Compound & Case & Method & Remark & Result \\
\hline
La,Ga-codoped polar orthorhombic (Pca2_1) ZrO2 with La on 3.12% and Ga on 3.12% of the cation sites and compensating vacancies on 1.56% of the O sites & stress-free, single Zr30LaGaO63 special quasirandom structure, collective polarization reversal through the nonpolar tetragonal intermediate & r²SCAN+rVV10 & not checked against measurements & switching barrier 26.9 meV per formula unit; energy of the reversed state relative to the start, with the dopants left in place 20.5 meV per formula unit; spontaneous polarization (half the charge switched along c) 47.6 μC/cm² \\
wurtzite AlN with B on 8.33% of the cation sites & stress-free, one quasi-random Al44B4N48 cell, lowest unconstrained path found for polarization reversal in 48 formula units & HSE06 on r²SCAN+rVV10 geometries & not checked against measurements & switching barrier 81.9 meV per formula unit \\
silicon-doped wurtzite AlN (18.8% of the cation sites) with 6.25% compensating cation vacancies & 0 GPa, one Al36Si9N48 quasirandom supercell, spatially uniform +P to −P switching through P6_3/mmc & PBEsol & not checked against measurements & switching barrier 192.9 meV per formula unit; energy of the reversed state relative to the start, with the dopants left in place 12.0 meV per formula unit; spontaneous polarization (half the charge switched along c) 137.7 μC/cm² \\
wurtzite AlN with Zn on 2.08% of the cation sites and O on 2.08% of the anion sites & stress-free, one quasi-random Al47ZnN47O cell, lowest unconstrained path found for polarization reversal in 48 formula units & r²SCAN+rVV10 & not checked against measurements & switching barrier 91.9 meV per formula unit \\
polar orthorhombic ZrO2 (space group 29) with cation-site Mg at 3.12% and compensating O vacancies on 1.56% of the O sublattice & (001)-oriented film at +1% biaxial strain, single Zr31MgO63 special quasirandom structure, lowest unconstrained polarization-switching path found for 32 formula units & r2SCAN & not checked against measurements; the path passes a structure below both polar states; its saddle is one of uniform reversal & switching barrier 22.3 meV per formula unit \\
wurtzite Al0.67Sc0.33N with Hf on 6.25% of the cation sites and compensating vacancies on 2.08% of the cation sites & stress-free, one quasi-random Al28Sc16Hf3N48 cell, uniform polarization reversal through the layered hexagonal structure & r2SCAN & not checked against measurements & switching barrier 64.7 meV per formula unit; energy of the reversed state relative to the start, with the dopants left in place 8.4 meV per formula unit; spontaneous polarization (half the charge switched along c) 94.9 μC/cm² \\
polar orthorhombic (Pca21) Hf0.5Zr0.5O2 with uncompensated vacancies on 1.56% of the O sites & stress-free, one quasi-random Hf16Zr16O63 cell, lowest unconstrained path found for polarization reversal in 32 formula units & HSE06 on r²SCAN+rVV10 geometries & not checked against measurements; the saddle is unconfirmed; a path that begins at a vacancy wasn't tried & switching barrier 66.5 meV per formula unit \\
AlN (wurtzite), Sc content 41.7% of cation sites & (0001) film with ε_xx = ε_yy = -1% in the film plane, one Al28Sc20N48 SQS supercell, all dipoles reversed together via the layered hexagonal structure & LDA & not checked against measurements & switching barrier 160.0 meV per formula unit; energy of the reversed state relative to the start, with the dopants left in place -2.6 meV per formula unit \\
AlN (wurtzite), In content 8.33% of cation sites & 0 GPa, one Al44In4N48 quasirandom supercell, spatially uniform +P to −P switching through P6_3/mmc & HSE06 on r²SCAN+rVV10 geometries & not checked against measurements & switching barrier 265.7 meV per formula unit \\
polar orthorhombic (Pca21) HfO2 with Mg on 3.12% of the cation sites and compensating vacancies on 1.56% of the O sites & (001) film at -3% biaxial strain, one quasi-random Hf31MgO63 cell, uniform polarization reversal with oxygen crossing the cation planes, through Pbcm & r2SCAN & not checked against measurements & switching barrier 123.3 meV per formula unit; energy of the reversed state relative to the start, with the dopants left in place -0.1 meV per formula unit; spontaneous polarization (half the charge switched along c) 65.9 μC/cm² \\
polar orthorhombic (Pca21) ZrO2 with Sr on 3.12% of the cation sites and compensating vacancies on 1.56% of the O sites & (111) film at 0% biaxial strain, one quasi-random Zr31SrO63 cell, uniform polarization reversal with oxygen crossing the cation planes, through Pbcm & r²SCAN+rVV10 & not checked against measurements & switching barrier 129.5 meV per formula unit; energy of the reversed state relative to the start, with the dopants left in place -0.1 meV per formula unit; spontaneous polarization (half the charge switched along c) 64.5 μC/cm²; spontaneous polarization (normal to the film) 37.6 μC/cm² \\
Al0.75Sc0.25N (wurtzite), In content 4.17% of cation sites & zero stress, one Al34Sc12In2N48 SQS supercell, best unconstrained minimum-energy path found for switching 48 f.u. & PBEsol & not checked against measurements & switching barrier 72.4 meV per formula unit \\
Ga0.75Sc0.25N (wurtzite), Al content 25% of cation sites & zero stress, one Ga24Sc12Al12N48 SQS supercell, best unconstrained minimum-energy path found for switching 48 f.u. & r2SCAN & not checked against measurements & switching barrier 81.0 meV per formula unit \\
(Ca, Si)-codoped w-AlN with Ca on 16.7% and Si on 16.7% of cation sites & 0 GPa, one Al32Ca8Si8N48 quasirandom supercell, spatially uniform +P to −P switching through P6_3/mmc & PBEsol & not checked against measurements & switching barrier 264.6 meV per formula unit; energy of the reversed state relative to the start, with the dopants left in place -7.8 meV per formula unit; spontaneous polarization (half the charge switched along c) 126.7 μC/cm² \\
ZrO2 (polar orthorhombic, No. 29) doped with Sc and Ta on 6.25% and 6.25% of the cation sites respectively & zero stress, single Zr28Sc2Ta2O64 SQS cell, homogeneous polarization switching with polar and spacer layers interchanged & r²SCAN+rVV10 & not checked against measurements; another path to the same state is lower & switching barrier 92.8 meV per formula unit \\
wurtzite AlN with Gd on 33.3% of the cation sites & (0001) film at +2% biaxial strain, one quasi-random Al32Gd16N48 cell, lowest unconstrained path found for polarization reversal in 48 formula units & r²SCAN+rVV10 & not checked against measurements & switching barrier 31.2 meV per formula unit \\
polar orthorhombic (Pca21) ZrO2 with Lu on 6.25% of the cation sites and Nb on 6.25% of the cation sites & stress-free, one quasi-random Zr28Lu2Nb2O64 cell, uniform polarization reversal through the tetragonal structure & LDA & not checked against measurements & switching barrier 34.8 meV per formula unit; energy of the reversed state relative to the start, with the dopants left in place -2.2 meV per formula unit; spontaneous polarization (half the charge switched along c) 56.6 μC/cm² \\
Hf0.5Zr0.5O2 (polar orthorhombic, No. 29) doped with Al and Ta on 6.25% and 6.25% of the cation sites respectively & zero stress, single Hf14Zr14Al2Ta2O64 SQS cell, homogeneous polarization switching with polar and spacer layers interchanged & r²SCAN+rVV10 & not checked against measurements; another path to the same state is lower & switching barrier 55.2 meV per formula unit \\
polar orthorhombic (Pca21) HfO2 with Mn on 3.12% of the cation sites and compensating vacancies on 1.56% of the O sites & stress-free, one quasi-random Hf31MnO63 cell, uniform polarization reversal with oxygen crossing the cation planes, through Pbcm & HSE06 on r²SCAN+rVV10 geometries & not checked against measurements & switching barrier 190.4 meV per formula unit \\
polar orthorhombic Hf0.5Zr0.5O2 (space group 29) with cation-site Nd at 12.5% and compensating O vacancies on 3.12% of the O sublattice & zero stress, one Hf14Zr14Nd4O62 SQS supercell, best unconstrained minimum-energy path found for switching 32 f.u. & LDA & not checked against measurements & switching barrier 61.3 meV per formula unit \\
ZrO2 (polar orthorhombic, No. 29) doped with Lu and Ta on 3.12% and 3.12% of the cation sites respectively & stress-free, single Zr30LuTaO64 special quasirandom structure, collective polarization reversal through the nonpolar tetragonal intermediate & r2SCAN & not checked against measurements & switching barrier 39.5 meV per formula unit; energy of the reversed state relative to the start, with the dopants left in place -1.3 meV per formula unit; spontaneous polarization (half the charge switched along c) 51.5 μC/cm² \\
polar orthorhombic (Pca21) Hf0.5Zr0.5O2 with Ga on 12.5% of the cation sites and Ta on 12.5% of the cation sites & stress-free, one quasi-random Hf12Zr12Ga4Ta4O64 cell, uniform polarization reversal with the polar and spacer layers swapping roles & HSE06 on r²SCAN+rVV10 geometries & not checked against measurements; may be too low, as this method's own top may lie elsewhere; another path to the same state is lower & switching barrier 3.0 meV per formula unit \\
polar orthorhombic Hf0.5Zr0.5O2 (space group 29) with a cation-site Ti fraction of 6.25% & (111)-oriented film at 0% biaxial strain, single Hf15Zr15Ti2O64 special quasirandom structure, lowest unconstrained polarization-switching path found for 32 formula units & r²SCAN+rVV10 & not checked against measurements & switching barrier 47.1 meV per formula unit \\
wurtzite-type AlN doped with hafnium on 8.33% of the cation sites and carbon on 8.33% of the anion sites & zero stress, one Al44Hf4C4N44 SQS supercell, best unconstrained minimum-energy path found for switching 48 f.u. & r2SCAN & not checked against measurements & switching barrier 83.2 meV per formula unit \\
polar orthorhombic ZrO2 (space group 29) with cation-site Ca at 3.12% and compensating O vacancies on 1.56% of the O sublattice & (111) film, +2% biaxial strain, Zr31CaO63 SQS cell, homogeneous polarization switching via the tetragonal phase & LDA & not checked against measurements & switching barrier 14.6 meV per formula unit; energy of the reversed state relative to the start, with the dopants left in place 7.0 meV per formula unit; spontaneous polarization (half the charge switched along c) 44.9 μC/cm² \\
polar orthorhombic (Pca21) HfO2 with Y on 6.25% of the cation sites and Nb on 6.25% of the cation sites & stress-free, one quasi-random Hf28Y2Nb2O64 cell, uniform polarization reversal with oxygen crossing the cation planes, through Pbcm & LDA & not checked against measurements & switching barrier 155.3 meV per formula unit; energy of the reversed state relative to the start, with the dopants left in place 0.9 meV per formula unit; spontaneous polarization (half the charge switched along c) 67.1 μC/cm² \\
Al0.67Sc0.33N (wurtzite), Lu content 16.7% of cation sites & 0 GPa, one Al24Sc16Lu8N48 quasirandom supercell, spatially uniform +P to −P switching through P6_3/mmc & r2SCAN & not checked against measurements & switching barrier 74.5 meV per formula unit; energy of the reversed state relative to the start, with the dopants left in place -0.2 meV per formula unit; spontaneous polarization (half the charge switched along c) 91.8 μC/cm² \\
AlN (wurtzite), Sc content 25% of cation sites & (0001)-oriented film at -1% biaxial strain, single Al36Sc12N48 special quasirandom structure, lowest unconstrained polarization-switching path found for 48 formula units & HSE06 on r²SCAN+rVV10 geometries & not checked against measurements & switching barrier 79.5 meV per formula unit \\
polar orthorhombic (Pca21) Hf0.5Zr0.5O2 with Ge on 6.25% of the cation sites & (111) film at -1% biaxial strain, one quasi-random Hf15Zr15Ge2O64 cell, uniform polarization reversal with oxygen crossing the cation planes, through Pbcm & LDA & not checked against measurements & switching barrier 140.6 meV per formula unit; energy of the reversed state relative to the start, with the dopants left in place -4.2 meV per formula unit; spontaneous polarization (half the charge switched along c) 74.1 μC/cm² \\
Al0.83Sc0.17N (wurtzite), Lu content 12.5% of cation sites & 0 GPa, one Al34Sc8Lu6N48 quasirandom supercell, spatially uniform +P to −P switching through P6_3/mmc & PBEsol & not checked against measurements & switching barrier 91.1 meV per formula unit; energy of the reversed state relative to the start, with the dopants left in place -0.5 meV per formula unit; spontaneous polarization (half the charge switched along c) 110.6 μC/cm² \\
GaN (wurtzite), Sc content 41.7% of cation sites & (0001)-oriented film at +1% biaxial strain, single Ga28Sc20N48 special quasirandom structure, lowest unconstrained polarization-switching path found for 48 formula units & r²SCAN+rVV10 & not checked against measurements & switching barrier 69.8 meV per formula unit \\
polar orthorhombic (Pca21) HfO2 with Mn on 6.25% of the cation sites and compensating vacancies on 3.12% of the O sites & stress-free, one quasi-random Hf30Mn2O62 cell, uniform polarization reversal with oxygen crossing the cation planes, through Pbcm & r²SCAN+rVV10 & not checked against measurements & switching barrier 151.7 meV per formula unit; energy of the reversed state relative to the start, with the dopants left in place 0.1 meV per formula unit; spontaneous polarization (half the charge switched along c) 64.9 μC/cm² \\